Calculated properties

Q: What does r2SCAN+rVV10 give for one Ar atom in amorphous-phase Si<sub>2</sub>N<sub>2</sub>O (transition state, bottleneck of one cell, ring atoms: 6 Si, 5 N and 1 O, center to nearest atom of unperturbed glass: 1.56 Å, shortest contact: 2.23 Å for Ar–O) (remark: a learned potential made the glass)?
A: The atoms-in-molecules (AIM) charge on argon is -0.08 e, the displacement of the most displaced atom of the amorphous host is 0.73 Å and the strain energy stored in the glass is 2.29 eV.

Q: What does r2SCAN+rVV10 give for one Ar atom in amorphous-phase AlN (most stable site in a single supercell, center 2.49 Å from the nearest unperturbed host atom, shortest guest–host distance d(Ar–Al) = 2.58 Å, static) (remark: a learned potential made the glass)?
A: The atoms-in-molecules (AIM) charge on argon is -0.12 e, the displacement of the most displaced atom of the amorphous host is 0.15 Å and the strain energy stored in the glass is 0.21 eV.

Task: estimate the DFT (r2SCAN) result for one Ar atom captured by the Ni monovacancy in AlNi [No. 221] (Ar adjacent to 8 Al and 6 Ni).
Answer: partial charge on argon from Bader analysis -0.44 e and QTAIM atomic basin volume of Ar 15.4 Å³

Q: What does r2SCAN+rVV10 give for one Ar atom in organosilicate glass (SiCOH) with two methyl groups to three Si (modelled as Si27C18O45H54) (at one cell's lowest site, centred 2.81 Å from the nearest atom of the undisturbed glass, closest contact Ar to H 2.90 Å, at rest) (remark: the glass is a bond-switching model)?
A: The atoms-in-molecules (AIM) charge on argon is 0.00 e, the displacement of the most displaced atom of the amorphous host is 0.13 Å and the strain energy stored in the glass is 0.01 eV.

Task: estimate the r2SCAN+rVV10 result for one Ar atom in amorphous SiO<sub>2</sub> (low density) (at the TS, bottleneck of one cell, ring = 9 Si + 9 O, d(bottleneck center–nearest atom) = 2.78 Å in the unperturbed host, guest–host d<sub>min</sub> = 2.93 Å for Ar···O) (remark: the glass is a bond-switching model).
Answer: atoms-in-molecules (AIM) charge on argon 0.00 e, displacement of the most displaced atom of the amorphous host 0.15 Å and strain energy stored in the glass 0.05 eV

Q: What does r2SCAN+rVV10 give for one Ar atom in amorphous-phase Nb<sub>2</sub>O<sub>5</sub> (at the TS, bottleneck of one cell, ring = 6 Nb + 6 O, d(bottleneck center–nearest atom) = 2.04 Å in the unperturbed host, guest–host d<sub>min</sub> = 2.71 Å for Ar···O) (remark: a learned potential made the glass; bonds of the glass change)?
A: The atoms-in-molecules (AIM) charge on argon is -0.01 e, the displacement of the most displaced atom of the amorphous host is 0.81 Å and the strain energy stored in the glass is 0.36 eV.

Q: What does r2SCAN+rVV10 give for one Ar atom in amorphous-phase Al<sub>3</sub>O<sub>3</sub>N (at one cell's bottleneck, in a ring of 7 Al, 2 N and 5 O atoms, centred 0.81 Å from the nearest atom of the undisturbed glass, closest contact Ar to Al 2.39 Å, at the transition state) (remark: a learned potential made the glass; bonds of the glass change; a lower path may be missing)?
A: The atoms-in-molecules (AIM) charge on argon is -0.09 e, the displacement of the most displaced atom of the amorphous host is 1.93 Å, the strain energy stored in the glass is 3.82 eV and the residual deformation energy of the host after guest removal is 1.96 eV.

Q: What does r2SCAN+rVV10 give for one Ar atom in a-C:H with 36 at.% H (modeled as C<sub>96</sub>H<sub>54</sub>) (transition state at the bottleneck of one cell, ring of 24 C atoms, centered 1.72 Å from the nearest atom of the unperturbed glass, shortest contact Ar–H 2.09 Å) (remark: the glass is a bond-switching model)?
A: The atoms-in-molecules (AIM) charge on argon is -0.02 e, the displacement of the most displaced atom of the amorphous host is 0.66 Å and the strain energy stored in the glass is 0.62 eV.

Q: What does r2SCAN+rVV10 give for one Ar atom in amorphous-phase Si<sub>4</sub>O<sub>5</sub>N<sub>2</sub> (most stable site in a single supercell, center 2.66 Å from the nearest unperturbed host atom, shortest guest–host distance d(Ar–O) = 2.81 Å, static) (remark: a learned potential made the glass)?
A: The atoms-in-molecules (AIM) charge on argon is 0.00 e, the displacement of the most displaced atom of the amorphous host is 0.16 Å and the strain energy stored in the glass is 0.05 eV.

Task: estimate the r2SCAN+rVV10 result for one Ar atom in amorphous SiOCN containing 11 atomic percent hydrogen (modeled as Si<sub>40</sub>O<sub>40</sub>N<sub>18</sub>C<sub>10</sub>H<sub>14</sub>) (most stable site in a single supercell, center 2.78 Å from the nearest unperturbed host atom, shortest guest–host distance d(Ar–H) = 2.78 Å, static) (remark: the glass is a bond-switching model).
Answer: atoms-in-molecules (AIM) charge on argon 0.00 e, displacement of the most displaced atom of the amorphous host 0.03 Å and strain energy stored in the glass 0.00 eV

Q: What does r2SCAN+rVV10 give for one Ar atom in a-SiO<sub>2</sub> with OH:Si = 1:6 (Si<sub>36</sub>O<sub>75</sub>H<sub>6</sub> cell) (at the TS, bottleneck of one cell, ring = 12 Si + 12 O, d(bottleneck center–nearest atom) = 2.28 Å in the unperturbed host, guest–host d<sub>min</sub> = 2.77 Å for Ar···O) (remark: the glass is a bond-switching model)?
A: The atoms-in-molecules (AIM) charge on argon is -0.01 e, the displacement of the most displaced atom of the amorphous host is 0.94 Å and the strain energy stored in the glass is 0.31 eV.

Task: estimate the r2SCAN+rVV10 result for one Ar atom in amorphous-phase Al<sub>2</sub>SiO<sub>5</sub> (most stable site in a single supercell, center 2.46 Å from the nearest unperturbed host atom, shortest guest–host distance d(Ar–O) = 2.73 Å, static) (remark: a learned potential made the glass).
Answer: atoms-in-molecules (AIM) charge on argon -0.02 e, displacement of the most displaced atom of the amorphous host 0.31 Å and strain energy stored in the glass 0.17 eV

Task: estimate the r2SCAN+rVV10 result for one Ar atom in Si<sub>22</sub>C<sub>22</sub>O<sub>33</sub>H<sub>66</sub> supercell representing low-k OSG (SiCOH) with one terminal methyl per Si (at the TS, bottleneck of one cell, d(center–nearest atom) = 1.87 Å in the unperturbed host, guest–host d<sub>min</sub> = 2.63 Å for Ar···H) (remark: the glass is a bond-switching model).
Answer: atoms-in-molecules (AIM) charge on argon -0.01 e, displacement of the most displaced atom of the amorphous host 1.40 Å and strain energy stored in the glass 0.20 eV

Task: estimate the r2SCAN+rVV10 result for one Ar atom in amorphous SiBCN with 8% H (modelled as Si28B24N54C8H10) (at one cell's bottleneck, in a ring of 3 Si, 4 B, 1 C and 6 N atoms, centred 1.37 Å from the nearest atom of the undisturbed glass, closest contact Ar to H 2.17 Å, at the transition state) (remark: the glass is a bond-switching model).
Answer: atoms-in-molecules (AIM) charge on argon -0.03 e, displacement of the most displaced atom of the amorphous host 0.80 Å and strain energy stored in the glass 0.88 eV

Task: estimate the r2SCAN+rVV10 result for one Ar atom in BPSG dielectric containing three boron and two phosphorus atoms per 14 silicon atoms (represented by Si<sub>28</sub>B<sub>6</sub>P<sub>4</sub>O<sub>75</sub>) (most stable site in a single supercell, center 3.1 Å from the nearest unperturbed host atom, shortest guest–host distance d(Ar–O) = 3.19 Å, static) (remark: the glass is a bond-switching model).
Answer: atoms-in-molecules (AIM) charge on argon 0.00 e, displacement of the most displaced atom of the amorphous host 0.09 Å and strain energy stored in the glass 0.00 eV

Task: estimate the r2SCAN+rVV10 result for one Ar atom in amorphous-phase HfO<sub>2</sub> (at the TS, bottleneck of one cell, ring = 5 Hf + 5 O, d(bottleneck center–nearest atom) = 1.59 Å in the unperturbed host, guest–host d<sub>min</sub> = 2.48 Å for Ar···O) (remark: a learned potential made the glass; bonds of the glass change; a lower path may be missing).
Answer: atoms-in-molecules (AIM) charge on argon -0.05 e, displacement of the most displaced atom of the amorphous host 1.77 Å and strain energy stored in the glass 3.42 eV

Q: What does r2SCAN+rVV10 give for one Ar atom in a-SiCN:H with 39 at.% H (modeled as Si<sub>36</sub>N<sub>22</sub>C<sub>28</sub>H<sub>54</sub>) (most stable site in a single supercell, center 2.36 Å from the nearest unperturbed host atom, shortest guest–host distance d(Ar–H) = 2.39 Å, static) (remark: the glass is a bond-switching model)?
A: The atoms-in-molecules (AIM) charge on argon is -0.01 e, the displacement of the most displaced atom of the amorphous host is 0.12 Å and the strain energy stored in the glass is 0.02 eV.

Q: What does r2SCAN+rVV10 give for one Ar atom in fluorinated silicate glass (SiOF) containing 7 at.% F (Si<sub>36</sub>F<sub>8</sub>O<sub>68</sub> cell) (at the TS, bottleneck of one cell, ring = 7 Si + 7 O, d(bottleneck center–nearest atom) = 2.01 Å in the unperturbed host, guest–host d<sub>min</sub> = 2.72 Å for Ar···O) (remark: the glass is a bond-switching model)?
A: The atoms-in-molecules (AIM) charge on argon is 0.00 e, the displacement of the most displaced atom of the amorphous host is 0.72 Å and the strain energy stored in the glass is 0.44 eV.

Q: What does DFT (r2SCAN) give for interstitial Ar diffusion in AlRu [No. 221] (at the highest-energy saddle point for 3D diffusion, Ar coordinated by 2 Al and 4 Ru)?
A: The partial charge on argon from Bader analysis is -0.54 e and the QTAIM atomic basin volume of Ar is 12.7 Å³.

Q: What does r2SCAN+rVV10 give for one Ar atom in amorphous-phase Al<sub>2</sub>O<sub>3</sub> (most stable site in a single supercell, center 2.31 Å from the nearest unperturbed host atom, shortest guest–host distance d(Ar–O) = 2.54 Å, static) (remark: a learned potential made the glass)?
A: The atoms-in-molecules (AIM) charge on argon is -0.04 e, the displacement of the most displaced atom of the amorphous host is 0.25 Å and the strain energy stored in the glass is 0.36 eV.

Task: estimate the r2SCAN+rVV10 result for one Ar atom in silicon oxycarbide (amorphous, 9 at% C, 0 at% H, model formula Si<sub>42</sub>C<sub>10</sub>O<sub>64</sub>) (transition state, bottleneck of one cell, ring atoms: 10 Si, 1 C and 9 O, center to nearest atom of unperturbed glass: 2.33 Å, shortest contact: 2.57 Å for Ar–O) (remark: the glass is a bond-switching model).
Answer: atoms-in-molecules (AIM) charge on argon 0.01 e, displacement of the most displaced atom of the amorphous host 0.26 Å and strain energy stored in the glass 0.32 eV

Task: estimate the DFT (r2SCAN) result for interstitial Ar diffusion in Mo [No. 229] (at the highest-energy saddle point for 3D diffusion, Ar coordinated by 5 Mo).
Answer: partial charge on argon from Bader analysis -0.53 e and QTAIM atomic basin volume of Ar 12.1 Å³

Task: estimate the r2SCAN+rVV10 result for one Ar atom in amorphous hydrogenated silicon carbide (a-SiC:H) containing 42 at.% hydrogen (Si<sub>40</sub>C<sub>44</sub>H<sub>60</sub> model) (at the saddle point, passing through a ring of 12 Si and 12 C at one cell's bottleneck, centered 1.4 Å from the nearest atom of the glass before gas insertion, closest approach Ar to H 2.23 Å) (remark: the glass is a bond-switching model).
Answer: atoms-in-molecules (AIM) charge on argon -0.04 e, displacement of the most displaced atom of the amorphous host 1.01 Å and strain energy stored in the glass 1.14 eV

Task: estimate the r2SCAN+rVV10 result for one Ar atom in boron-doped amorphous silica (4 B per 15 Si, Si<sub>30</sub>B<sub>8</sub>O<sub>72</sub> supercell) (transition state, bottleneck of one cell, ring atoms: 6 Si, 2 B and 8 O, center to nearest atom of unperturbed glass: 2.02 Å, shortest contact: 2.57 Å for Ar–O) (remark: the glass is a bond-switching model).
Answer: atoms-in-molecules (AIM) charge on argon -0.01 e, displacement of the most displaced atom of the amorphous host 0.57 Å and strain energy stored in the glass 0.66 eV